Calculated properties

- RbNp2SbS8 (Cm): r2SCAN+rVV10 E_VBM − E_VBM(opposite spin) 0.91 eV, CBM offset between the two spin channels 1.00 eV
- Sc₁₁Mg₉Co₄ (No. 65): r2SCAN minimum scandium–cobalt bond distance d_min 2.64 Å, minimum magnesium–cobalt bond distance d_min 2.72 Å, minimum scandium–magnesium bond distance d_min 3.00 Å
- PdAuZn₂ (No. 51): r2SCAN n(Pd 4d) per atom summed over filled states 9.6, occupied Pd 4d band center relative to the Fermi level -3.18 eV, n(Au 5d) per atom summed over filled states 9.8, occupied Au 5d band center relative to the Fermi level -5.18 eV, n(Zn 3d) per atom summed over filled states 10, occupied Zn 3d band center relative to the Fermi level -7.65 eV
- K₃BiOs₂O₉ (No. 164): r2SCAN magnetic moment 0.0 μB per atom
- Y₂Au₄InAl₃ (No. 115): r2SCAN ω_p 5.56 eV, root-mean-square Fermi velocity 7.46 ×10⁵ m/s, ρλ 12.4 ×10⁻¹⁶ Ω m², ħω_p,min 5.10 eV, highest plasma frequency ω_p in any direction 5.78 eV, ρ_0λ along the best axis 11.4 ×10⁻¹⁶ Ω m²
- Ag₂AsS₂ (No. 12): r2SCAN ε″ (interband, 3 eV) 5.7, ε″ (interband, 5 eV) 5.8
- YCo₄Sn₄Ge₂ (No. 121): r2SCAN (remark: metallic, and in good metals electrons carry most of the heat) bulk modulus divided by modulus of rigidity 2.19, longitudinal sound velocity 4.87 km s⁻¹, transverse speed of sound 2.60 km s⁻¹, average elastic wave velocity v_m 2.90 km s⁻¹, characteristic Debye temperature Θ 333 K, κ_L,min 0.83 W/mK
- orthorhombic CsAgCl₂: r2SCAN+rVV10 pressure derivative of the band gap 24.9 meV/GPa, calculated hydrostatic deformation potential of the gap (dE_g/dlnV) -0.63 eV, calculated direct-gap volume deformation potential a_V -1.92 eV, K 25.5 GPa
- Na₂SbO(OH)₅ (No. 2): r2SCAN m_e* at 11° from the ab-plane normal 0.44 mₑ, m_e* (9° from [110]) 0.48 mₑ, m_e* (13° from [1−10]) 0.51 mₑ
- Ag₄SF (No. 2): r2SCAN m*_DOS (electrons) 0.57 mₑ, CB effective density of states at 300 K 1.1e+19 cm⁻³, energy separation between the two lowest conduction bands 1.52 eV, effective mass of a hole (m*_h) 0.66 mₑ, m_dh* 0.73 mₑ, valence-band effective DOS at 300 K 1.6e+19 cm⁻³
- Ca3Ga8 (Immm): r2SCAN n(Ga 4s) per atom summed over filled states 1.1, occupied Ga 4s band center relative to the Fermi level -6.78 eV, n(Ga 4p) per atom summed over filled states 2.5, occupied Ga 4p band center relative to the Fermi level -3.03 eV
- MgZn2Te3 (Cc): r2SCAN+SOC bandgap (r2SCAN, SOC included) 1.95 eV